First-principles data

At the HSE06 on r2SCAN+rVV10 geometries level, (Li, Ta)-codoped GaN in the rocksalt structure (12.5% and 12.5% of cation sites, respectively) (stress-free, one quasi-random Ga36Li6Ta6N48 cell) (remark: this method missed its lab check) shows a calculated VBM–CBM gap (counting any defect levels) of 2.80 eV.

According to r2SCAN+rVV10 + transition-state theory with a kT/h prefactor, a regular Al-O bond in the near-interface region of Al2O3 on the As-terminated (001) surface of GaAs (2.7 Å into the amorphous Al2O3 from interface 1, the upper As-terminated (001) face of GaAs against Al2O3, total charge 0, reaction: Al-O + H2 → Al-H + H-O) (remark: one path at one site in one model; the bonds that change differ from those named; not checked against measurements) has an order of magnitude, log10(k/s⁻¹), of the forward rate with zero-point vibrational energy correction at 125 °C of -0.6, an order of magnitude, log10(k/s⁻¹), of the forward rate with zero-point vibrational energy correction at 400 °C of 5.2, a common logarithm of the zero-point-corrected back-reaction rate in s⁻¹ at 125 °C of 5.0 and a common logarithm of the zero-point-corrected back-reaction rate in s⁻¹ at 400 °C of 8.5.

At the r2SCAN+rVV10 level, the ligand transfer F* + HBr → Br* + HF, which hands Br to a top Sc atom (originally bonded to 5 F) on fivefold site of ScF3(100) (1.62 nm² cell) (remark: the saddle covers only a later part of the step; the saddle may be that of another motion) shows a zero-point energy correction to the activation barrier, measured from the initial state of the path of 0.04 eV and a ΔZPE of the transition state relative to the separated reactants of 0.10 eV.

At the ωB97M-V/SMD//B3LYP-D4 level, the intermediate (INT) along the aqueous-phase pathway for Ti–O bond breaking by Cl⁻ in the Ti(OH)3-OTi(OH)3 cluster model of TiO2 (3 further explicit waters, etchant at 1 mol/L, a path on which the metal first binds the new group; at this point: with the bond whole and a new group other than water on the metal) shows a WBI of the newly formed Ti–Cl bond of 0.53.